C-on-O substitutional defect near the amorphous HfO₂/amorphous InGaZn₄O₇ heterointerface, a-InGaZn₄O₇ side of interface 1, d = 6.2 Å | r2SCAN (remark: one site in one model; one charge is only metastable; the glass itself may hold the carrier; includes a wider rearrangement of the stack; an unsure charge correction; the same calculation in HSE06 missed its lab check) | (+6/+4) charge transition level above the a-InGaZn₄O₇ VBM 2.01 eV
interstitial Ga near the a-Al₂O₃/a-InGaZn₄O₇ interface, 0.2 Å from interface 1 on the a-Al₂O₃ side, q = +3: 4 O neighbours, q = +1: 3 O + 2 Zn neighbours | HSE06 (remark: one site in one model; a metastable level; not converged with the cell's size; this method missed its lab check) | (+2/+1) charge transition level above the a-InGaZn₄O₇ VBM 1.89 eV | Ec − E(+2/+1), amorphous InGaZn₄O₇ 0.59 eV | (+2/+1) charge transition level above the a-Al₂O₃ VBM 1.75 eV | Ec − E(+2/+1), amorphous Al₂O₃ 3.69 eV